Simulation summary

hydroxylated w-ZnO(0001) with a bridging OH coverage of 5.6 nm⁻², Al atom (in C2H6Al; bonded to 2 C, and to 2 O of the surface) of reacted AlMe3 (split into C2H6Al (on O) and CH3 (on Zn)), coverage = 0.92/nm2 | PBEsol ΔSCF on r2SCAN+rVV10 geometries (remark: its lab check passed, but had no case like this; the slab has an unscreened polarization field; the slab's own field lowers the top's lines by roughly 0.2 eV against the substrate's; its calibration, in a metal, may not carry over; other products may be lower) | core-level Al 2p3/2 binding energy (from the vacuum level of the adsorbate-free surface, calibrated to one measured line): 76.05 eV
NbN (Fm-3m), uniaxial strain ⊥ (111), zero transverse strain | RPBE (remark: in r2SCAN the structure is unstable, or nearly so, even before it's strained) | true tensile stress (at 18% tensile strain): 43.5 GPa | true tensile stress (at 21% tensile strain): 48.2 GPa | true tensile stress (at 24% tensile strain): 53.1 GPa | true tensile stress (at 27% tensile strain): 57.6 GPa | true tensile stress (at 30% tensile strain): 61.8 GPa | true tensile stress (at 33% tensile strain): 65.4 GPa
amorphous InGaZnO4 (cooled at 3 K/ps), O atom (neighbours Ga at 1.84 Å (which has 4 O), Ga at 1.86 Å (4 O), In at 2.16 Å (5 O)), defect-free, quenched sample 6, 1 eV broadening, energy scale calibrated to ZnO's measured peak | LAK with a full core hole on r2SCAN geometries (remark: such values missed their lab check; a learned potential made the glass) | onset of the O K-edge absorption (where the cross-section reaches 0.25 Mb): 532.44 eV | centroid of the O K-edge absorption (over 528 to 548 eV): 538.75 eV | peak energy of the O K-edge absorption (1st of 3 peaks): 533.9 eV | peak energy of the O K-edge absorption (2nd of 3 peaks): 539.3 eV | peak energy of the O K-edge absorption (3rd of 3 peaks): 543.3 eV
amorphous In-Zn-O with In:Zn = 5:1, O atom (bonded to 3 In at 2.00 to 2.12 Å), quenched, defect-free, sample ID 6 | LAK on r2SCAN geometries (remark: such values missed their lab check; a learned potential made the glass) | quadrupole coupling C_Q of ¹⁷O: 3.29 MHz